First-principles data

A slab cut parallel to the (111) plane of Mo (~8 Å thick, outermost Mo replaced by W) was studied in DFT (PBE), where its density of states within about 0.2 eV of the Fermi level equals 0.659 states/eV per atom.